{"compound": "pyrochlore Mn2O7Sb2", "method": "GGA-PBEsol", "remark": "not the ground state", "CBM effective mass [m_0]": 1.09}
{"compound": "AlTaO4", "space_group": "C2/m", "system": "-3.6% biaxial strain in the (001) plane", "method": "GGA-PBE", "CBM effective mass [m_0]": 1.12}
{"compound": "BiSbSe4", "space_group": "Cmcm, orthorhombic", "method": "PBE+D3(BJ)", "remark": "doubtful: the gap is so narrow that the bands may be inverted", "CBM effective mass [m_0]": 1.01}
{"compound": "Ga4Al2P5As", "space_group": "Cm", "system": "+2% biaxial strain in the (001) plane", "method": "RPBE", "CBM effective mass [m_0]": 0.12}
{"compound": "Cl4MgZn", "space_group": "C2/m, monoclinic", "system": "+0.8% biaxial strain parallel to (100)", "method": "PBEsol+D3", "CBM effective mass [m_0]": 0.41}
{"compound": "Li8SiGeO8", "space_group": "Amm2", "system": "+1.6% uniaxial strain along [010]", "method": "PBE+D3(BJ)", "CBM effective mass [m_0]": 0.65}
{"compound": "GaAlO3", "space_group": "R3", "system": "+3% biaxial strain in the (0001) plane, other dimensions held", "method": "PBE+D3", "CBM effective mass [m_0]": 0.30}
{"compound": "O4TaY", "space_group": "P-4m2, tetragonal", "method": "LDA", "remark": "doubtful", "CBM effective mass [m_0]": 0.63}
{"compound": "cubic HfO2", "method": "revPBE", "CBM effective mass [m_0]": 0.85}
{"compound": "Al2GaO6Sc", "space_group": "I-42m, tetragonal", "method": "GGA-PBEsol", "CBM effective mass [m_0]": 0.68}
{"compound": "O6PbSrTi2", "space_group": "P4/mmm, tetragonal", "method": "r²SCAN", "remark": "doubtful", "CBM effective mass [m_0]": 0.67}
{"compound": "α-SnCN2H5I3", "space_group": "Amm2, orthorhombic", "system": "ε = +3% along [010], all other strain components zero", "method": "mBJ", "CBM effective mass [m_0]": 0.27}
{"compound": "CuO10Sn4Zn", "space_group": "Amm2, orthorhombic", "method": "GGA-PBEsol", "remark": "doubtful: the gap is so narrow that the bands may be inverted", "CBM effective mass [m_0]": 0.23}
{"compound": "Fe2O9Se3", "space_group": "P63/m, hexagonal", "system": "ε = +3% along [0001], all other strain components zero", "method": "GGA-PBEsol", "remark": "not the ground state", "CBM effective mass [m_0]": 1.74}
{"compound": "BrCl2Li3", "space_group": "P-6m2, hexagonal", "method": "GGA-PBEsol", "CBM effective mass [m_0]": 0.46}
{"compound": "AlGaIn4S3Se3", "space_group": "Cm, monoclinic", "system": "under biaxial strain of +2% in the (001) plane, other dimensions fixed", "method": "LDA", "CBM effective mass [m_0]": 0.22}
{"compound": "AlGa6Sb7", "space_group": "Imm2, orthorhombic", "method": "LDA", "CBM effective mass [m_0]": 0.02}
{"compound": "Ba2CaO6W", "space_group": "I4/m, tetragonal", "system": "-3% biaxial strain parallel to (110)", "method": "LDA", "remark": "doubtful", "CBM effective mass [m_0]": 0.77}
{"compound": "B2PN", "system": "sheet, -0.8% uniaxial strain along a shortest lattice vector", "method": "LAK", "remark": "doubtful: the differences between the cells may be largely numerical noise or rounding", "CBM effective mass [m_0]": 0.60}
{"compound": "AlGaInP3", "space_group": "Cm, monoclinic", "method": "LDA", "remark": "doubtful", "CBM effective mass [m_0]": 0.34}
{"compound": "CdMgTe2", "space_group": "R3m, rhombohedral", "method": "GLLB-SC", "CBM effective mass [m_0]": 0.14}
{"compound": "PtS4Zr", "system": "2D slab", "method": "GGA-PBEsol", "remark": "doubtful", "CBM effective mass [m_0]": 0.53}
{"compound": "AlGa2P3", "space_group": "Cmc21, orthorhombic", "system": "+0.8% biaxial strain parallel to (100)", "method": "revPBE", "remark": "doubtful: the k-points may have missed a band edge, or a crossing of bands", "CBM effective mass [m_0]": 0.34}
{"compound": "MoN4Zn3", "space_group": "Pmc21, orthorhombic", "method": "WC", "CBM effective mass [m_0]": 0.80}